First-principles data

* clean Pt(111) surface, one impact of a neutral 6.8 eV Xe atom, projectile launched 45° from the normal, aimed to miss one top-layer platinum atom by 0.70 Å and another by 1.57 Å, 0 K substrate: r²SCAN molecular dynamics (remark: one trajectory, not a mean) maximum depth reached by the incident Xe (zero at the highest slab atom, positive into the slab) -1.77 angstrom, r_min(projectile–Pt) over the trajectory 2.17 angstrom, highest single-atom platinum recoil energy in the target 1.78 eV